Simulation summary

r2SCAN gives Y2Ru2In (space group P4/mbm) an ε″ (interband, 3 eV) of 19 and an ε″ (interband, 5 eV) of 5.9. r2SCAN gives BaCdGe (space group P63/mmc) a ρλ along the worst axis of 398 ×10⁻¹⁶ Ω m². r2SCAN predicts that Cu4AuZn (space group P21/m) has an ω_p of 7.67 eV, a Fermi-surface rms average of v_F of 10.3 ×10⁵ m/s, a λ × ρ_0 of 8.84 ×10⁻¹⁶ Ω m², a minimum plasma frequency of 6.83 eV, a largest principal plasma frequency of 8.57 eV and a resistivity scaling figure of merit ρλ for the best axis of 7.39 ×10⁻¹⁶ Ω m². r2SCAN+rVV10 predicts that BaMg5Sb4 (space group P-3m1) has a mean net atomic charge of Ba from Bader analysis of 1.31 e, a mean net atomic charge of Mg from Bader analysis of 1.56 e and a mean net atomic charge of Sb from Bader analysis of -2.28 e. r2SCAN predicts that Hf4AuC2Bi (space group P-6m2) has a ρλ along the worst axis of 18.8 ×10⁻¹⁶ Ω m². r2SCAN+rVV10 predicts that RbAgScCl6 (space group C2) has an n-type DOS effective mass of 3.9 m₀, a conduction band effective density of states N_c at 300 K of 1.9e+20 cm⁻³, a separation between the lowest conduction band and the next one of the same spin of 3.07 eV, a spin splitting between the conduction band edges of 3.16 eV, a hole mass of 6.1 m₀ and a DOS effective mass m*_DOS (holes) of 5.1 m₀. HSE06 predicts that Pu3O5N (space group C2/c) has a calculated E_g^dir of 0.72 eV. r2SCAN+rVV10 shifted to the HSE06 gap predicts that Na2HfBr6 (space group P-31m) has a RI at 589 nm (polarization ⊥ c) of 1.91 and a RI at 589 nm (along c) of 1.92. HSE06 predicts that C14H10BrNO2 (space group P-1) has a calculated E_g^dir of 4.76 eV and a bandgap calculated with spin–orbit coupling (SOC) of 4.54 eV. r2SCAN+U+rVV10 predicts that FeBAs2O6 (space group C2/c) has a Fe 3d orbital occupancy per atom of 5.7, a DOS-weighted average of E − E_VBM over occupied Fe 3d states of -5.92 eV, a B 2p orbital occupancy per atom of 1.0, a DOS-weighted average of E − E_VBM over occupied B 2p states of -5.64 eV, an As 4s orbital occupancy per atom of 1.4 and a DOS-weighted average of E − E_VBM over occupied As 4s states of -7.13 eV. r2SCAN gives Cu3AlSe4 (space group I-42m) an ε″ (interband, 3 eV) of 0.02 and an ε″ (interband, 5 eV) of 9.5. r2SCAN+rVV10 predicts that Cs2Sc2HfTe6 (space group C2/m) has a d_NN(Hf–Te) of 2.89 Å, a d_NN(Sc–Te) of 2.93 Å and a d_NN(Cs–Te) of 3.75 Å. r2SCAN gives ordered Mg0.5Zn0.5O (space group R-3m) a single-crystal elastic constant C11 of 329 GPa, a single-crystal elastic constant C12 of 112 GPa, a single-crystal elastic constant C13 of 97.4 GPa, a single-crystal elastic constant C33 of 341 GPa, a single-crystal elastic constant C44 of 75.6 GPa and a single-crystal elastic constant C14 of -27.7 GPa. r2SCAN+rVV10 predicts that C10H8Br2CdN2 (space group C2/c) has a single-crystal elastic constant C46 of 0.3 GPa. r2SCAN gives ordered LiMg0.5Hg2Cd0.5 (space group R-3m) a real part ε_1 of the complex permittivity for 633 nm light of -20 and an imaginary dielectric function ε_2(633 nm) of 13. r2SCAN predicts that Sr2LaZn9 (space group R-3m) has an incompressibility of 57 GPa. r2SCAN+rVV10 gives PrH2Cl (space group R-3m) an average electron effective mass of 1.20 m₀. r2SCAN+rVV10 gives BaCuCl3 (space group P21/c) an n-type DOS effective mass of 0.75 m₀, a conduction band effective density of states N_c at 300 K of 1.6e+19 cm⁻³, an E_CB2 − E_CB1 of 0.29 eV, a hole mass of 13 m₀, a DOS effective mass m*_DOS (holes) of 11 m₀ and a valence band effective density of states N_v at 300 K of 8.5e+20 cm⁻³. r2SCAN predicts that Ca2GeP2 (space group P21/c) has an n-type DOS effective mass of 1.3 m₀, a conduction band effective density of states N_c at 300 K of 3.5e+19 cm⁻³, an E_CB2 − E_CB1 of 0.18 eV, a hole mass of 1.5 m₀, a DOS effective mass m*_DOS (holes) of 2.6 m₀ and a valence band effective density of states N_v at 300 K of 1e+20 cm⁻³. r2SCAN gives Sr4ZnIn2 (space group R-3m) an In quadrupolar coupling constant C_Q (absolute value) of 6.24 MHz and a frequency of the uppermost In NQR line of 1.04 MHz. r2SCAN gives Y2Cu3AgGa4 (space group P-4m2) an Y 4d orbital occupancy per atom of 2.1, a mean energy of the filled yttrium 4d states measured from the Fermi level of -2.26 eV, a Cu 3d orbital occupancy per atom of 9.7, a mean energy of the filled copper 3d states measured from the Fermi level of -3.41 eV, an Ag 4d orbital occupancy per atom of 9.7 and a mean energy of the filled silver 4d states measured from the Fermi level of -5.49 eV. r2SCAN+rVV10 gives C13H13ClN2O3 (space group P21) an atomic volume of 9.7 Å³/atom. r2SCAN+U gives DyFeGe2O7 (space group C2/m) (remark: 4f levels left out) a convex hull distance ΔE_hull of 25 meV per atom, a mass density of 5.81 g cm⁻³ and a total magnetic moment without the 4f contribution of 0.00 μB per formula unit. r2SCAN predicts that Ni2GaSi (space group P4/mmm) has a Si 3p orbital occupancy per atom of 2.9 and a mean energy of the filled silicon 3p states measured from the Fermi level of -5.91 eV.